First-principles data

Formula, Symmetry, Theory, Result
CsTiO(AsO4), No. 33, r2SCAN, nearest-neighbour As–O distance 1.67 Å; nearest-neighbour Ti–O distance 1.76 Å; nearest-neighbour Cs–O distance 2.85 Å
GdCrVO6, Cc, r2SCAN+U, Curie temperature TC 35 K; mean-field ordering temperature 51 K; ΘCW 13 K; magnon bandwidth 26 meV; Dsw 13 meV Å²; micromagnetic exchange stiffness 0.46 pJ/m
LiMnCl4, No. 2, r2SCAN+U+rVV10 shifted to the HSE06 gap, principal refractive index at 589 nm (50° from a) 1.83; n at 589 nm along the indicatrix axis 38° from the crystallographic c axis 2.23; 589 nm refractive index along an indicatrix axis inclined at 25° to b 2.26
HfZrFeIr, No. 216, r2SCAN, DOS at EF with SOC 0.37 per eV per atom; cohesive energy including spin-orbit coupling 6.25 eV per atom
Co3Nb(PO4)4, No. 6, r2SCAN+U, niobium electric field gradient (Vzz) 15.2 ×10²¹ V/m²; ηQ(Nb) 0.53; abs(CQ) for Nb 117 MHz; max. NQR freq. (Nb) 19.1 MHz
Y2RhIrGe2, Pmc21, r2SCAN, bare intraband plasma frequency ħω_p 2.74 eV; lowest principal unscreened plasma frequency 2.32 eV; energy of the lowest plasmon mode 16.65 eV; solar-weighted absorptance of an optically thick sample 52 %; visible light transmission (VLT) through a 10 nm film 29 %; spectral width of the indefinite-permittivity range 0.00 eV
Rh3CuIn4, No. 139, r2SCAN, spectral width of the indefinite-permittivity range 0.00 eV; average imaginary part of the interband relative permittivity (800–2500 nm) 28
In(SeH)Se, No. 7, r2SCAN+rVV10, indium electric field gradient (Vzz) -10.4 ×10²¹ V/m²; ηQ(In) 0.14; abs(CQ) for In 194 MHz; max. NQR freq. (In) 32.2 MHz; hydrogen electric field gradient (Vzz) 1.54 ×10²¹ V/m²; ηQ(H) 0.12